r2SCAN meta-GGA run on Lu₃NiGa₅ (P6̄2m) finished: volume-specific absorption cross-section σ_abs/V of a small sphere in H₂O (400–700 nm) = 12 μm²/μm³, volume-specific absorption cross-section σ_abs/V of a small sphere in H₂O (700–1350 nm) = 3.8 μm²/μm³
r2SCAN meta-GGA run on Ba₃Ga₄Sn₄ (Immm) finished: volume-specific absorption cross-section σ_abs/V of a small sphere in H₂O (400–700 nm) = 14 μm²/μm³, volume-specific absorption cross-section σ_abs/V of a small sphere in H₂O (700–1350 nm) = 6.9 μm²/μm³
r2SCAN meta-GGA run on SrSc₂Pt₃ (P4/mmm) finished: volume-specific absorption cross-section σ_abs/V of a small sphere in H₂O (400–700 nm) = 30 μm²/μm³, volume-specific absorption cross-section σ_abs/V of a small sphere in H₂O (700–1350 nm) = 5.4 μm²/μm³
r2SCAN meta-GGA run on Sc₆MgAl₅ (Cmmm) finished: volume-specific absorption cross-section σ_abs/V of a small sphere in H₂O (400–700 nm) = 15 μm²/μm³, volume-specific absorption cross-section σ_abs/V of a small sphere in H₂O (700–1350 nm) = 3.1 μm²/μm³
r2SCAN meta-GGA run on Sc₃Sn₅ (Fddd) finished: volume-specific absorption cross-section σ_abs/V of a small sphere in H₂O (400–700 nm) = 13 μm²/μm³, volume-specific absorption cross-section σ_abs/V of a small sphere in H₂O (700–1350 nm) = 4.3 μm²/μm³
r2SCAN meta-GGA run on Co₃Ge (Fm3̄m) finished: volume-specific absorption cross-section σ_abs/V of a small sphere in H₂O (400–700 nm) = 15 μm²/μm³, volume-specific absorption cross-section σ_abs/V of a small sphere in H₂O (700–1350 nm) = 6.9 μm²/μm³
r2SCAN meta-GGA run on Zn₅Ga (Cmmm) finished: volume-specific absorption cross-section σ_abs/V of a small sphere in H₂O (400–700 nm) = 6.0 μm²/μm³, volume-specific absorption cross-section σ_abs/V of a small sphere in H₂O (700–1350 nm) = 0.36 μm²/μm³
r2SCAN meta-GGA run on CaAu₃Ge (I4mm) finished: volume-specific absorption cross-section σ_abs/V of a small sphere in H₂O (400–700 nm) = 24 μm²/μm³, volume-specific absorption cross-section σ_abs/V of a small sphere in H₂O (700–1350 nm) = 6.3 μm²/μm³
r2SCAN meta-GGA run on Pd₃AuGa₄ (R3) finished: volume-specific absorption cross-section σ_abs/V of a small sphere in H₂O (400–700 nm) = 13 μm²/μm³, volume-specific absorption cross-section σ_abs/V of a small sphere in H₂O (700–1350 nm) = 4.3 μm²/μm³
r2SCAN meta-GGA run on Sc₂HfZn₅ (I4/mmm) finished: volume-specific absorption cross-section σ_abs/V of a small sphere in H₂O (400–700 nm) = 14 μm²/μm³, volume-specific absorption cross-section σ_abs/V of a small sphere in H₂O (700–1350 nm) = 5.4 μm²/μm³
r2SCAN meta-GGA run on TiCuGa (P6₃/mmc) finished: volume-specific absorption cross-section σ_abs/V of a small sphere in H₂O (400–700 nm) = 16 μm²/μm³, volume-specific absorption cross-section σ_abs/V of a small sphere in H₂O (700–1350 nm) = 4.9 μm²/μm³
r2SCAN meta-GGA run on ScZr₅Al₆ (Immm) finished: volume-specific absorption cross-section σ_abs/V of a small sphere in H₂O (400–700 nm) = 15 μm²/μm³, volume-specific absorption cross-section σ_abs/V of a small sphere in H₂O (700–1350 nm) = 6.8 μm²/μm³
r2SCAN meta-GGA run on AgGa₉Al₂ (C2/m) finished: volume-specific absorption cross-section σ_abs/V of a small sphere in H₂O (400–700 nm) = 4.6 μm²/μm³, volume-specific absorption cross-section σ_abs/V of a small sphere in H₂O (700–1350 nm) = 1.6 μm²/μm³
r2SCAN meta-GGA run on Sc₆AlSb₂ (P6̄2m) finished: volume-specific absorption cross-section σ_abs/V of a small sphere in H₂O (400–700 nm) = 17 μm²/μm³, volume-specific absorption cross-section σ_abs/V of a small sphere in H₂O (700–1350 nm) = 4.9 μm²/μm³
r2SCAN meta-GGA run on Ta₃B₂S (P6₃/mmc) finished: volume-specific absorption cross-section σ_abs/V of a small sphere in H₂O (400–700 nm) = 14 μm²/μm³, volume-specific absorption cross-section σ_abs/V of a small sphere in H₂O (700–1350 nm) = 6.3 μm²/μm³
r2SCAN meta-GGA run on ZnInGa (F-43m) finished: volume-specific absorption cross-section σ_abs/V of a small sphere in H₂O (400–700 nm) = 7.4 μm²/μm³, volume-specific absorption cross-section σ_abs/V of a small sphere in H₂O (700–1350 nm) = 2.0 μm²/μm³